With PBEsol, we obtain for a (100) slab of Nb3N in Pnma, orthorhombic (13.7 Å thick film) a work function of 3.72 eV.
Calculations on a (001) slab of Co2PtNi8 in C2/m, monoclinic (16.1 Å thick film) with r2SCAN yield a density of states within about 0.2 eV of the Fermi level of 0.999 states/eV per atom, a spin polarisation near the Fermi level of -69.66 % and a largest spin moment on one atom of 2.135 μB.